crystal & system & method & minimum bond length at K in the minimum-energy configuration at the domain wall [Å] & net atomic charge of K from Bader analysis, most stable site at the DW [e] & smallest K bond length, lower-energy domain [Å] & Bader atomic charge of K in the domain where it is most stable [e] \\
\hline
K_Ba at the 180° (100) domain wall in tetragonal BaTiO$_3$ & biaxially clamped to SrTiO$_3$ along a and b, defect charge state -1, located at (0, 0, 0) of the paraelectric parent cell, periodic wall area 65 Å² per defect & r²SCAN+rVV10 & 2.77 & 0.83 & 2.77 & 0.83 \\